Q: What does M06 give for F2 O6 Sb2 Zr1 in P-3m1?
A: The calculated band gap is 4.93 eV.

Task: estimate the r2SCAN+rVV10 result for 1T-CaI2.
Answer: calculated band gap 4.08 eV
As measured, CaI2 (P-3m1) has a band gap of 6.0 eV.

Task: estimate the DFT-r2SCAN result for La2SnN in R-3m (on the lattice of Y2SnN).
Answer: calculated band gap 0.00 eV

Q: What does r2SCAN-L give for ordered BaHf0.5Ti0.5RhP2 in C222?
A: The calculated band gap is 0.00 eV.

Task: estimate the DFT-r2SCAN result for Cd1 Fr2 Te2 in Ibam (lattice fixed to that of Fr2ZnTe2).
Answer: calculated band gap 2.24 eV

Q: What does DFT-PBEsol give for Al1 Au1 Hf1 in F-43m?
A: The calculated band gap is 0.66 eV.

Task: estimate the DFT (LDA) result for Ni5 P1 Si1 in P4/mmm.
Answer: calculated band gap 0.00 eV

Q: What does revPBE0 give for ordered Hf0.25Zr0.75O2 in P1?
A: The calculated band gap is 6.35 eV.